Computed values

cation-ordered wurtzite WZn3N4
functional: r2SCAN+D4
net moment: 0.00 μB per atom

HoLi3Sb2 [P-3m1, no. 164]
functional: optB86b-vdW
remark: 4f moments left out
net moment: 0.00 μB per atom

SnSr4N4 [P-1, no. 2]
functional: HSEsol
net moment: 0.00 μB per atom

AuK3Ge4 [Pmmn, no. 59]
functional: r²SCAN
net moment: 0.00 μB per atom

In2CuSc [Cmcm, no. 63]
functional: r2SCAN+rVV10
net moment: 0.00 μB per atom

Sn3Te4 [R-3m, no. 166]
functional: r²SCAN
net moment: 0.00 μB per atom

In3MgY5 [P6_3/mcm, no. 193]
functional: r²SCAN
remark: the magnetic order is undecided
net moment: 0.12 μB per atom

WMn3O6 [R-3, no. 148]
functional: r²SCAN
net moment: 0.00 μB per atom

Sn2Ag2Pr [I4/mmm, no. 139]
functional: r2SCAN+rVV10
remark: 4f moments left out
net moment: 0.00 μB per atom

OsTaSb [F-43m, no. 216]
functional: r²SCAN
net moment: 0.00 μB per atom

ZnMg4Ca [Pmma, no. 51]
functional: PBEsol
net moment: 0.00 μB per atom

ZrCu2Te3 [C2/m, no. 12]
functional: rev-vdW-DF2
net moment: 0.00 μB per atom

Sr2IrO4 [I4/mmm]
functional: r²SCAN
remark: the magnetic order is undecided
net moment: 0.13 μB per atom
experimental value: Sr2IrO4 (I41/acd): saturation moment per atom = 0.02 μB (weak ferromagnetic net moment from canted spins)

hexagonal TiB2
functional: r²SCAN
net moment: 0.00 μB per atom

NbCs2F6 [P-3m1, no. 164]
functional: r²SCAN
remark: the magnetic order is undecided
net moment: 0.00 μB per atom

TiCrCuSe4 [Imma, no. 74]
functional: r²SCAN
net moment: 0.00 μB per atom

CaAuP [P63/mmc]
functional: PBEsol
net moment: 0.00 μB per atom

In2Zn3Te6 [R3, no. 146]
functional: r2SCAN+U
net moment: 0.00 μB per atom

GaGeTe [R-3m, no. 166]
functional: HSE06+D3
net moment: 0.00 μB per atom

ZrBaN2 [P4/nmm, no. 129]
functional: optB86b-vdW
net moment: 0.00 μB per atom

(CH3NH3)2HgCl4 [Cmce, no. 64]
functional: HSE06+D3
net moment: 0.00 μB per atom

chalcopyrite AgTlSe2 [I-42d, no. 122]
functional: r2SCAN+rVV10
net moment: 0.00 μB per atom

WMnYNaO6 [P2_1, no. 4]
functional: r2SCAN+U
net moment: 0.00 μB per atom

Ag2S3 [Fdd2, no. 43]
functional: HSE06
net moment: 0.00 μB per atom

TaVGeC [P-3m1]
functional: r²SCAN
net moment: 0.00 μB per atom

YSe2 [Immm, no. 71]
functional: r2SCAN+rVV10
net moment: 0.00 μB per atom

Sn2O3 [P21/c]
functional: HSE06
net moment: 0.00 μB per atom

Fe4Hf4Ge7 [I4/mmm, no. 139]
functional: r²SCAN
net moment: 0.00 μB per atom

Ni2Hf3Si3 [Cmcm, no. 63]
functional: r²SCAN
net moment: 0.00 μB per atom

Zn2RaO3 [Immm, no. 71]
functional: HSE06
net moment: 0.00 μB per atom

TiCdLi2O4 [I-42m, no. 121]
functional: HSEsol
net moment: 0.00 μB per atom

Cu2MgP2O8 [P1, no. 1]
functional: r2SCAN+U+rVV10
net moment: 0.00 μB per atom